MnGeO$_4$ [I4$_1$md] was studied in DFT (r2SCAN), where its density equals 5.73 g/cm³, its energy above competing phases equals 7 meV/atom and its cohesive energy equals 4.98 eV/atom.